DFT results

We ran DFT (r2SCAN) on intermetallic Rh3Zn4 (space group I4/mmm) and found that its net spin moment is 0.00 μ_B/atom.
When silver bismuth tin selenide (AgBiSn2Se4) (space group C2/m) is calculated with HSEsol, the net spin moment is 0.00 μ_B/atom.